Calculated properties

r2SCAN on r2SCAN+rVV10 geometries predicts that an O atom (bonded to 3 Co of the surface) of the adsorbed product of the step OMe* → O* + CH3* (earlier: OMe is adsorbed alone) on clean (0001) surface of cobalt (coverage 1.19 × 10¹⁴ cm⁻²) (remark: the product may have lower forms) has a Q_Bader of O (ground state) of -0.97 e, a Q_Bader of O (final state, incl. core-hole charge) of -0.71 e, an O atomic spin moment (ground state) of 0.21 μ_B, a local spin moment ms(O) with the core hole present of 0.10 μ_B and a Bader electron gain ΔN of the adsorbate in response to core ionization (overestimates the transferred charge) of 0.76.

DFT-r2SCAN predicts that an unsupported (110) film with a thickness of 1.16 nm, made of cubic Al2 Sc1 in Fd-3m (9 atomic layers, symmetric Al termination) has a density of states at the Fermi level of 0.572 states/(eV atom).

r2SCAN molecular dynamics gives the recoil ejection of Ga from the surface of clean GaAs(110) (one trajectory, Ga atom with 3 Ga-As bonds to the surface, 0.66 Å down from the highest atom, given 6.752 eV at 25° from the outward surface normal, random unshadowed azimuth, cell area 1.35 nm², T = 0 K) an atomic-sphere magnetic moment of the Ga at t = 128.36 fs of 0.02 μ_B, an atomic-sphere magnetic moment of the Ga at t = 154.63 fs of 0.07 μ_B and an atomic-sphere magnetic moment of the Ga at t = 188.46 fs of 0.14 μ_B.

HSE06 on r2SCAN geometries gives an H atom (neighbours Ga at 1.64 Å (which has 3 O), In at 1.90 Å (4 O); nearest O at 2.61 and 2.64 Å) at interstitial H (charge -1; as H on metal; nearest metals Ga at 1.6 Å, In at 1.9 Å, Ga at 2.9 Å, In at 3.3 Å and Ga at 3.4 Å) in a-InGaZnO (In:Ga:Zn = 2:3:1) (remark: such values missed their lab check, which had only other elements; a learned potential made the glass; usually not the lowest form at this charge; includes a lasting rearrangement of the glass) a C_Q(²H) of 0.084 MHz and a quadrupolar asymmetry parameter ηQ of 0.19.

HISS + one-dimensional multiphonon theory with HSE06 coupling gives Au on Ti's site in rutile TiO2 in P42/mnm (net spin 1 μB at charge -2 and 0 μB at charge -3, in a metastable form at charge -2) (remark: depends on the cell's size; a lower state was found; such values missed their lab check badly, and real capture can be far faster) a direct NMP electron capture cross section, 300 K, charge state -2 of 1.2e-15 cm².

DFT-r2SCAN gives a-In-Mg-O (In:Mg = 5:1) containing an H_i defect (S5 (145-atom structural model)) (remark: a learned potential made the glass; not checked against measurements; the RPA puts such levels lower in energy; the trap may ionise in a larger cell) an E_CBM − ε(+1/-1), each charge state in its own ground-state site of -1.13 eV.

r2SCAN molecular dynamics predicts that a recoil event initiated on the aluminum sublattice of cubic aluminum arsenide (AlAs) in F-43m (E_PKA = 24.8 eV, single run, coordination 4 As, 144-atom box, 0 K, recoil angle ≈3° to [111] and 3° to a PKA-to-neighbor bond vector, impact parameter b = 0.1 Å for As 2.5 Å ahead) has a final number of aluminum vacancies (V_Al) of 1, a final number of arsenic vacancies (V_As) of 1, a number of surviving interstitials, off-site atoms and antisites of 3, a like-atom replacement count of 0.00 and a distance between the initial and final positions of the primary knock-on atom (PKA) of 4.8 angstrom.

RPBE on r2SCAN+rVV10 geometries predicts that a metal-ferroelectric-metal stack of (111)-oriented Pca2_1 Hf₀.₅Zr₀.₅O₂ and Ir(111) electrodes at zero bias (6 cation planes thick, ordered alloy, fcc Ir strained to fit the film, abrupt single-domain model, polarization counted from cubic fluorite, with 1/2 O added and 1/2 H added for each outermost cation at its top interface, at the bottom electrode) (remark: the same calculation in r2SCAN+rVV10 missed its lab check; includes any change in the interface's bonding) has an n-type SBH difference between polarization states (away from minus toward the electrode) of -0.09 eV.

DFT-r2SCAN gives an extra W atom in amorphous SiOₓ with x = 1.5 (charge +1, mean over cells) (remark: not checked against measurements; the glass is a bond-switching model; an electronic state is unsure) an energy barrier to migrate 10 Å from the most stable site of 2.75 eV.

r2SCAN+rVV10 gives antipolar orthorhombic (Pbca) HfO2 with La on 6.25% of the cation sites and Nb on 6.25% of the cation sites (clamped to the polar phase's (001) plane at +2% biaxial strain, in its own lowest orientation, one quasi-random Hf28La2Nb2O64 cell) (remark: not checked against measurements) a shortest axis of the pseudocubic unit cell of 4.950 angstrom, a second-longest pseudocubic lattice parameter of 5.160 angstrom and a maximum pseudocubic lattice parameter of 5.362 angstrom.

r2SCAN ΔSCF on r2SCAN+rVV10 geometries predicts that a C atom (in C2H6N; bonded to 2 H and N, and to N of the surface) of reacted Sn(NMe2)4 (split into C4H12N2Sn (on Al and N), C2H6N (on Al and N) and C2H6N (on Al)) on clean AlN(10-10) surface (coverage 0.59 × 10¹⁴ cm⁻²) (remark: its lab check passed, but had no case like this; other products may be lower) has a C 1s core-level binding energy (CLBE, from the surface's pre-adsorption vacuum level, aligned to one measured peak) of 291.70 eV.

rev-vdW-DF2//r2SCAN+rVV10 predicts that CHF₃ adsorbed on fluorinated bixbyite In₂O₃(111) with 3.4 bridging F per nm² (molecularly adsorbed at 0.56 per nm²) (remark: not checked against measurements) has an adsorption energy, negative when adsorption is favourable of -0.39 eV.

ωB97X-D3(BJ) predicts that the transition state of the gas-phase ligand exchange Rh(acac)(cod) + AlI3 → Rh(cod)I + Al(acac)I2 (singlet path, step 1 of 2; acac: acetylacetonate, cod: 1,5-cyclooctadiene) has an Al–O distance (bond formed in the reaction) of 2.05 angstrom and a MBO of the Al–O bond that forms in the reaction of 0.53.

DFT-r2SCAN predicts that an O atom (bonded to 3 Ga; 2.84 Å from the defect) at an O vacancy holding two H (charge +2; as one H on metal and a hydroxyl; the missing O was bonded to 1 In, 1 Ga and 2 Zn; nearest metals Zn at 1.9 Å, Zn at 2.0 Å, Ga at 2.2 Å, In at 2.4 Å and Ga at 3.5 Å) in amorphous In-Ga-Zn oxide (In:Ga:Zn = 1:4:1) (remark: such values missed their lab check; a learned potential made the glass; the structure isn't a minimum in HSE06) has an oxygen-17 quadrupolar coupling C_Q of 5.21 MHz and a quadrupolar asymmetry parameter ηQ of 0.12.

DFT-r2SCAN predicts that a substitutional barium impurity at the niobium site (BaNb) in zeta-niobium pentoxide has a shortest Ba–O bond length, q = +3 of 2.49 angstrom, a magnitude of the Ba displacement from its lattice site for defect charge +3 of 0.62 angstrom, a shortest Ba–O bond length, q = +1 of 2.44 angstrom, a magnitude of the Ba displacement from its lattice site for defect charge +1 of 0.67 angstrom, a shortest Ba–O bond length, q = 0 of 2.43 angstrom and a magnitude of the Ba displacement from its lattice site for defect charge 0 of 0.65 angstrom.

DFT-r2SCAN gives an O atom (bonded to 1 Ga and 2 Zn; 3.50 Å from the defect) at an O vacancy (charge +2; the missing O was bonded to 1 Ga and 3 Zn; nearest metals Ga at 2.0 Å, Zn at 2.1 Å, Zn at 2.6 Å, Zn at 2.7 Å and Ga at 3.2 Å) in amorphous ternary oxide containing gallium and zinc in a mole ratio of 1 to 5 (remark: such values missed their lab check; a learned potential made the glass) an oxygen-17 quadrupolar coupling C_Q of 3.81 MHz and a quadrupolar asymmetry parameter ηQ of 0.10.

TASK gives an O vacancy in the near-interface region of crystalline monoclinic ZrO₂(001) on amorphous SiO₂ (at a depth of 6.2 Å in amorphous SiO₂ from interface 2, 2-fold coordinated by Si) (remark: one site in one model; a metastable level in HSE06; includes a wider rearrangement of the stack; the same calculation in HSE06 missed its lab check) a trap energy above the monoclinic ZrO₂ valence band, +1/0 transition of 2.21 eV.

HSE06 on r2SCAN geometries predicts that a Zn atom (bonded to 4 O; 3.04 Å from the defect) at an O vacancy with one H 2.4 Å away (charge -1; as H on metal; the missing O was bonded to 3 Ga; the metals nearest to the vacant site are Ga at 1.4 Å, Zn at 2.0 Å, Ga at 2.3 Å, Zn at 3.0 Å and Ga at 3.2 Å) in a-InGaZnO (In:Ga:Zn = 1:2:1) (remark: such values missed their lab check; a learned potential made the glass; metals trap two of the electrons, and in HSE06 such forms are almost never as stable as charge +1) has a ⁶⁷Zn C_Q of -20.6 MHz.

LAK on r2SCAN geometries gives an O atom (bonded to 2 In, 1 Ga and 1 Zn; 3.40 Å from the defect) at an O vacancy with one H 2.4 Å away (charge -1; as H on metal; the missing O was bonded to 1 In, 1 Ga and 2 Zn; the metals nearest to the vacant site are In at 1.7 Å, In at 1.9 Å, Ga at 2.5 Å, In at 2.5 Å and In at 3.4 Å) in amorphous In-Ga-Zn oxide (In:Ga:Zn = 3:2:1) (remark: such values missed their lab check; a learned potential made the glass; it may ionize in a larger cell; metals trap two of the electrons, and in HSE06 such forms are almost never as stable as charge +1) an oxygen-17 quadrupolar coupling C_Q of 2.08 MHz.

HISS gives a substitutional nitrogen impurity at the oxygen site (NO) in zircon-type hafnium silicate (total magnetization (μB): 1 for q = 0, 0 for q = -1) (remark: this method missed its lab check) a (0/-) charge transition level above the VBM of 3.36 eV and a (0/-) charge transition level below the CBM of 4.85 eV.

B3LYP-D4/C-PCM with no outer waters gives [Bi(C₂O₄)₂(H₂O)₃]⁻(aq) (distorted pentagonal bipyramidal, singlet, ligand bound by 4 carboxyl O; ligand, in any protonation state: oxalate) a maximum harmonic frequency ω_max of 3836 cm^-1.

rev-vdW-DF2 gives a bilayer of H-MoSeTe (Se-Mo-Te from the bottom) on H-MoSeTe (Te-Mo-Se from the bottom) in AbA CbC stacking (bottom-up stacking notation, uppercase anions) (remark: not checked against measurements; sensitive to the choice of valence shells) an E − E(AbA BaB) of 8.45 meV per unit cell and a vertical distance between the nearest atomic planes of adjacent layers of 3.086 angstrom.

LAK with a full core hole on r2SCAN geometries gives an O atom (neighbours Ga at 1.80 Å (which has 4 O), Ga at 1.87 Å (5 O), Ga at 2.12 Å (6 O)) in amorphous ternary oxide containing gallium and zinc in a mole ratio of 5 to 1 (defect-free quenched configuration #7, spectral broadening 1 eV, measured ZnO peak used as the energy calibration standard) (remark: not checked against measurements; a learned potential made the glass) a maximum cross-section σ_max of the 1st of 3 O K-edge absorption peaks of 1.41 Mb, a X-ray absorption cross-section σ at the 2nd of 3 O K-edge peaks of 0.70 Mb and a peak absorption cross section σ_peak at the oxygen K edge (3rd peak out of 3) of 0.43 Mb.

r2SCAN+rVV10 gives initially bare rutile GeO2(110), after adsorbing 0.9 HF per nm² (1.07 nm² cell) (remark: from a provisional projection; sensitive to the slab's thickness) an average ICOHP of the H-O bonds for added H coordinated to 1 O of -9.12 eV and a ⟨ICOBI⟩(H–O), added H, CN_O = 1 of 0.75.

HISS gives W on Ge's site in diamond-cubic Ge in Fd-3m (net spin 2 μB at charge 0 and 1 μB at charge -1) (remark: the spin is unsure; such barriers missed their lab check, and real ones can be far lower) a classical e⁻ capture barrier (CCD curve crossing, q_initial = 0) of 0.01 eV and a Marcus electron-capture barrier, q = 0 of 0.01 eV.

DFT-r2SCAN predicts that an O atom (bonded to 3 Ga; 2.99 Å from the defect) at interstitial H (charge +1; as a hydroxyl; nearest metals Ga at 2.3 Å, Ga at 2.3 Å, Ga at 2.5 Å, Ga at 2.5 Å and Ga at 3.1 Å) in amorphous-phase Ga₂O₃ (remark: not checked against measurements; a learned potential made the glass; without the cell's charged background, about 0.2 eV higher per unit of positive charge; with the core hole its sign may differ) has an initial-state ΔBE(O 1s) vs. the O mean in the defect-free film of 0.40 eV and an initial-state oxygen 1s core-electron binding energy minus that of the same atom without the defect of -0.05 eV.

binary-encounter-Bethe (BEB) theory on G0W0 levels//ωB97X-D3(BJ) gives gaseous MoCl4(OMe) (name: tetrachloro(methoxo)molybdenum) (remark: not checked against measurements) a total cross section for ionization by electron impact at 10 eV of 0.0473 Å², a total cross section for ionization by electron impact at 12 eV of 0.687 Å², a total cross section for ionization by electron impact at 15 eV of 3.65 Å², a total cross section for ionization by electron impact at 20 eV of 9.18 Å², a total cross section for ionization by electron impact at 30 eV of 16.6 Å² and a total cross section for ionization by electron impact at 50 eV of 22.4 Å².

rev-vdW-DF2 gives solid Cu(C5H2F7N2)2 (C5H2F7N2 has SMILES N=C(C(F)=C([NH-])C(F)(F)F)C(F)(F)F) (molecular crystal, space group P42/n, Z = 4 in the primitive cell) (remark: this method missed its lab check on differences between like compounds; melting and decomposition are ignored; this method overstates metal-organics' vapor pressures, on average over tenfold; this functional's sublimation energies depend on the pseudopotentials) a base-10 logarithm of the vapor pressure in Pa at 25 °C of -2.3, a base-10 logarithm of the vapor pressure in Pa at 75 °C of 0.4, a base-10 logarithm of the vapor pressure in Pa at 125 °C of 2.4, a base-10 logarithm of the vapor pressure in Pa at 175 °C of 3.9 and a sublimation temperature at 1 Torr vapor pressure of 391 K.

ωB97X-D3(BJ) gives the gas-phase insertion Ti(CH3)Cl3 + SiF2 → Ti(SiF2CH3)Cl3 a net atomic charge of Ti in the product from Hirshfeld population analysis of 0.35 e and a net atomic charge of Si in the product from Hirshfeld population analysis of 0.39 e.

r2SCAN on r2SCAN+rVV10 geometries predicts that a C atom (in C4H10AlO; bonded to 3 H and C; one of 2 alike) of reacted AlMe2(OiPr) (split into C4H10AlO (on Hf and O) and CH3 (on Hf)) on clean monoclinic HfO₂(001) surface (coverage 0.95 × 10¹⁴ cm⁻²) (remark: the surface is metastable, as it has a lower form; other products may be lower) has a Q_Bader of C (ground state) of 0.04 e, a Q_Bader of C (final state, incl. core-hole charge) of -1.11 e, a Bader electron gain ΔN of the adsorbate in response to core ionization (overestimates the transferred charge) of 0.14 and a full span of initial-state C 1s XPS shifts within the set of like atoms (highest − lowest) of 0.11 eV.

HSE06 on r2SCAN geometries predicts that an In atom (bonded to 6 O; 2.82 Å from the defect) at interstitial H (charge -1; as a hydroxyl; nearest metals Zn at 2.3 Å, Zn at 2.4 Å, In at 2.8 Å, Zn at 3.0 Å and In at 3.0 Å) in amorphous ternary oxide containing indium and zinc in a mole ratio of 1 to 2 (remark: such values missed their lab check, which had only other elements; a learned potential made the glass; it may ionize in a larger cell; metals trap two of the electrons, and in HSE06 such forms are almost never as stable as charge +1) has a C_Q(¹¹⁵In) of 200 MHz.

PBE0-D3(BJ)/SMD//B3LYP-D4 gives H₂O₂/F⁻-mediated oxidation of the Ge-Ge bond of GeH₂(GeH₃)-GeH₃ (cluster model for Ge) in water (3 extra waters included explicitly, relative to the preassociated etchant at 1 M, single-step oxidation path) (remark: this method missed its lab check) an activation Gibbs energy ΔG‡ with respect to separated reactants, 2 Ge–O bonds forming as Ge–Ge and O–O bonds break, with H transfer, 25 °C of 155.5 kJ/mol.